Q: What does r2SCAN+rVV10//rev-vdW-DF2 give for CO₂(ads) → CO(ads) + O(ads) on Ru(0001) at an O precoverage of 9.8 nm⁻² (surface cell area 1.02 nm²) (remark: the same calculation in rev-vdW-DF2 missed its lab check on clean surfaces' barriers; it binds differently on the clean surface)?
A: The energy of the transition state less that on the clean surface, both relative to the gas is 0.86 eV.

Q: What does DD-PBE0 give for Cl occupying the oxygen site in amorphous 10:1:1 In-Ga-Zn oxide (n-type limit (E_F at the CBM), chemical potentials set by ½Cl₂ and ½O₂, original first shell of the O site: Ga at 1.86 Å, In at 2.18, 2.24 and 2.28 Å) (remark: a learned potential made the glass; not checked against measurements; one site in one model; the ion has left its site, so it's more like an interstitial near a neutral vacancy; includes a lasting rearrangement of the glass)?
A: The formation energy (charge -1) is 2.41 eV.

Task: estimate the ωB97M-V//r2SCAN+rVV10 with a CCSD(T) cluster correction result for the reaction CH3(g) + H* → CH4(g) (abstraction by a radical) at a surface Si atom on H-covered (112̄0) face of 4H-SiC (1.07 nm² surface cell) (remark: not checked against measurements).
Answer: adsorption energy before reaction (negative if bound) -0.16 eV, reaction energy (from the separated reactants to the separated products) -0.72 eV, reaction energy (from the separated reactants to the adsorbed products, before desorption) -0.89 eV and desorption energy of the gaseous product 0.17 eV

Task: estimate the ωB97M(2)//PBE0-D3(BJ) result for the gas-phase reaction GeH2 → Ge + H2 (remark: not checked against measurements).
Answer: reaction enthalpy at 298 K 125.8 kJ/mol

Task: estimate the r2SCAN-D4//ωB97X-D3(BJ) result for the electron-attachment-induced cleavage of vapor-phase ZrF₂Cl into neutral ZrFCl and the atomic fluorine anion (remark: not checked against measurements).
Answer: thermochemical threshold energy at 0 K 3.60 eV

Task: estimate the harmonic transition-state theory on optB88-vdW//rev-vdW-DF2 result for the surface reaction NH₂(a) → NH(a) + H(a) on Mo(110) at a pre-existing NH coverage of 7.1 nm⁻² (surface cell area 1.12 nm²) (remark: the same calculation in rev-vdW-DF2 missed its lab check on clean surfaces' barriers; the layer has a lower arrangement that the search missed; the barrier may be too high, as the path starts above the reactants' lowest state; the layer rearranges into a lower form than its reference; the search may have missed a lower arrangement of the layer).
Answer: log10 of the forward rate constant in s⁻¹ (200 °C) 7.6, log10 of the forward rate constant in s⁻¹ (300 °C) 8.5 and log10 of the forward rate constant in s⁻¹ (400 °C) 9.2

Q: What does PBEsol on HSE06 geometries give for Ru on Zn's site in wurtzite ZnO (P63mc) (charge +3, spin 1/2, about Cs symmetry, nucleus: Ru with 5 O at 1.77 to 2.08 Å, part of the defect and with the most spin)?
A: The net spin on the atom (in its Voronoi cell) is 0.612 electrons.

Q: What does LAK on r2SCAN geometries give for an O atom (bonded to 3 In; 3.57 Å from the defect) at an O vacancy holding one H (charge -1; as H on metal; the missing O was bonded to 2 In and 2 Zn; nearest metals In at 1.5 Å, In at 2.1 Å, Zn at 2.5 Å, Zn at 2.6 Å and Ga at 3.9 Å) in low-density amorphous structure of InGaZnO₄ at 5.24 grams per cubic centimetre (remark: such values missed their lab check; a learned potential made the glass; metals trap two of the electrons, and in HSE06 such forms are almost never as stable as charge +1)?
A: The quadrupole coupling C_Q of ¹⁷O is 4.35 MHz.

Q: What does harmonic transition-state theory on rev-vdW-DF2 give for the surface reaction TiBr₄_ad → TiBr₃_ad + Br_ad on Si-precovered, Si-terminated C54-TiSi₂(111) (8.8 Si_ad nm⁻²) (surface cell area 1.36 nm²) (remark: this method missed its lab check on clean surfaces' barriers; may be too fast, as any rise to the separated fragments isn't counted)?
A: The log10 of the forward rate constant in s⁻¹ (200 °C) is 9.3, the log10 of the forward rate constant in s⁻¹ (300 °C) is 9.9, the log10 of the forward rate constant in s⁻¹ (400 °C) is 10.3 and the log10 of the reaction probability per collision from the gas (300 °C) is -1.3.

Task: estimate the LAK on r2SCAN geometries result for an In atom (bonded to 6 O and 1 H; to 6 O without the defect; 2.23 Å from the defect) at interstitial H (charge -1; as H on metal; nearest metals Zn at 1.9 Å, In at 2.0 Å, In at 2.2 Å, Zn at 3.2 Å and Ga at 3.3 Å) in In-Ga-Zn oxide (amorphous, 5:1:6 metal atomic ratio) (remark: such values missed their lab check, which had only other elements; a learned potential made the glass; usually not the lowest form at this charge).
Answer: quadrupole coupling C_Q of ¹¹⁵In -301 MHz

Task: estimate the LDA result for wurtzite Zn0.67Mg0.33O with Hf on 4.17% of the cation sites and compensating vacancies on 4.17% of the cation sites (stress-free, one quasi-random Zn28Mg16Hf2O48 cell, single domain) (remark: not checked against measurements).
Answer: elastic constant C11 189 GPa, elastic constant C12 117 GPa, elastic constant C13 102 GPa, elastic constant C33 126 GPa and elastic constant C44 44 GPa

Q: What does r2SCAN+rVV10 give for initially adsorbate-free monoclinic HfO₂(1̄11) after uptake of 6.9 HF per nm² (1.31 nm² surface cell) (remark: a rebuilt layer, which a real surface needn't reach)?
A: The mean Bader charge (added F bonded to 1 Hf) is -0.75 e and the mean F-Hf bond length (added F bonded to 1 Hf) is 1.970 Å.